Simulation summary

Within r²SCAN, cubic MgHfPt2 (Fm-3m, No. 225) is found to have a ΔHf of -1.06 eV atom⁻¹.
Cu4Zn5Al (C2/m) was studied in r²SCAN, where its ΔHf equals -0.08 eV atom⁻¹.
Zr3Zn2 (C2/m) was studied in r²SCAN, where its ΔHf equals -0.20 eV atom⁻¹.
Within r²SCAN, triclinic Cu6OF11 (P1, No. 1) is found to have a ΔHf of -1.69 eV atom⁻¹.
Within r²SCAN, orthorhombic Li3Sr2TaN4 (Pnnm, No. 58) is found to have a ΔHf of -1.09 eV atom⁻¹.
Within r2SCAN+rVV10, rhombohedral Rb4LaCe3S8 (R-3m, No. 166) is found to have a ΔHf of -2.14 eV atom⁻¹.
Within r²SCAN, tetragonal Ti3AuIn2 (P4/mmm, No. 123) is found to have a ΔHf of -0.33 eV atom⁻¹.
Within r2SCAN+rVV10, AgCmTe2 (P-421m) is found to have a ΔHf of -0.99 eV atom⁻¹.
Within r²SCAN, tetragonal BaLa2Mg3 (P4/mmm, No. 123) is found to have a ΔHf of -0.09 eV atom⁻¹.
Ag5In6 (C2/m) was studied in r²SCAN, where its ΔHf equals 0.01 eV atom⁻¹.
MgSc2SnO6 (R3) was studied in r²SCAN, where its ΔHf equals -3.05 eV atom⁻¹.
Ag7Au3Sn (P3m1) was studied in r²SCAN, where its ΔHf equals 0.03 eV atom⁻¹.
orthorhombic ordered Ba0.5Ca0.5Pt5 (Pmmm, No. 47) was studied in r²SCAN, where its ΔHf equals -0.57 eV atom⁻¹.
La4ZnGaO (Cmcm) was studied in r²SCAN, where its ΔHf equals -1.12 eV atom⁻¹.
Within r2SCAN+rVV10, monoclinic Rb3NdTm2Te6 (C2/m, No. 12) is found to have a ΔHf of -1.63 eV atom⁻¹.
monoclinic Y7Bi4 (C2/m, No. 12) was studied in r2SCAN+rVV10, where its ΔHf equals -0.82 eV atom⁻¹.